DFT results

* CaNiZn4 (space group P-6m2): optPBE-vdW ΔE_f -0.3 eV/atom
* TiRuRh2 (space group P4/mmm): HSE calculated band gap 0.0 eV
* KRhF6 (space group R-3), 15 GPa: WC calculated band gap 0.0 eV
* BiO2 (space group C2/c), under uniaxial strain of -0.8% in the [100] direction: DD-RSH-CAM calculated minimum vertical band gap 2.956 eV [experimental value: unstrained BiO2 (monoclinic, C2/c): optical gap 2.0 eV (powder, UV-Vis diffuse reflectance)]
* CsNaOsO4 (space group I-4): MACE-MPA-0 (machine-learned potential) C44 2.22 GPa, polycrystalline Poisson's ratio ν (Hill average) 0.372, v_L (polycrystal) 2.367 km s⁻¹, polycrystalline transverse sound velocity 1.068 km s⁻¹, Debye temperature derived from elastic moduli 124.6 K
* Al2BNP2 (space group Cm): rev-vdW-DF2 calculated band gap 0.4 eV
* TiRuAl2 (space group Fm-3m): HSE (remark: doubtful: it includes the strain energy of another functional's geometry) ΔE_f -0.5 eV/atom
* Zn7SeS5Te (space group Cm): GGA-PBEsol effective mass of electrons 0.14 m₀
* Li6TePo2 (space group Immm): r²SCAN density 4.436 g/cm3, average nearest-neighbour interatomic distance 2.848 Å, unit-cell parameter a 4.698 Å, b-axis lattice constant 6.644 Å, c-axis lattice parameter 14.09 Å, mean bond length at the Li site for 4-fold coordination 2.876 Å
* Ca2BiSb2 (space group Immm): LDA (remark: without LO-TO splitting) highest phonon wavenumber at q = 0 (without LO–TO splitting) 191 1/cm
* YScCu (space group P4/nmm): MACE-MPA-0 (machine-learned potential) minimum optical phonon frequency ω_min at the Γ point (imaginary modes negative) 89.43 1/cm
* ZnGaAlS4 (space group I-4): HISS calculated band gap 4.7 eV
* Nb4InC2O (space group P-6m2): r2SCAN-L D(E) averaged from about 0.2 eV below to about 0.2 eV above E_F 0.406 states/eV per atom
* HfVGa (space group Imma): r²SCAN resistivity ρ at 300 K 79 μΩ·cm
* Ba4N2HBr (space group R-3m): vdW-DF3-opt2 effective mass of electrons 0.75 m₀
* Hf4InC2Se (space group P-6m2): PET-OMAD-S (machine-learned potential) minimum optical phonon frequency ω_min at the Γ point (imaginary modes negative) 59.60 1/cm
* Mg2HgO3 (space group C2/c): GGA-PBEsol V/N 11 Å^3/atom
* K2TeBr4I2 (space group C2/m): HSE calculated minimum vertical band gap 2.689 eV
* Mg8Ni3Rh (space group C2/m): GGA-PBEsol V/N 17 Å^3/atom
* BAlNAs (space group R3m): HISS calculated band gap 0.0 eV
* Cu2ZnGeSe2S2 (space group C2): HSE V/N 20 Å^3/atom
* YRhIn2 (space group Cmcm), +1.6% equibiaxial strain in (100), other strain components zero: HSE (remark: without LO-TO splitting) highest phonon wavenumber at q = 0 (without LO–TO splitting) 167 1/cm
* MoWReS5Te (space group Cm): rVV10 bulk modulus B 48 GPa
* CaPd2PSb (space group I4mm): MACE-MPA-0 (machine-learned potential) ΔE_f -0.7 eV/atom
* Mg2Hf2AsP3 (space group Pm), 1.5 GPa: HSE V/N 19 Å^3/atom
* YZr2Ni2 (space group I4/mmm): HSE V/N 20 Å^3/atom
* CsInS2 (space group R-3m): AM05 V/N 27 Å^3/atom
* Cd2Zn2SeTe3 (space group P-4m2): Stillinger-Weber (force field) V/N 30 Å^3/atom
* Zr3TaN (space group Pm-3m): PET-OMAD-S (machine-learned potential) minimum optical phonon frequency ω_min at the Γ point (imaginary modes negative) 114.0 1/cm
* Ag4ICl3 (space group Pm-3m): PET-OMAD-S (machine-learned potential) (remark: doubtful: the cell and its end members may not have kept one structure) ΔH_mix relative to AgCl (Fm-3m) and AgI (Fm-3m) 20.46 meV per atom
* Ti3SiN2 (space group P6_3/mmc): PET-MAD-S 1.6 (machine-learned potential) bulk modulus B 192 GPa
* Hf4AlC2As (space group P-6m2): r²SCAN density 10.76 g/cm3, average nearest-neighbour interatomic distance 2.436 Å, unit-cell parameter a 3.344 Å, c-axis lattice parameter 13.38 Å, mean bond length between the Al site and its 12 nearest neighbours 3.172 Å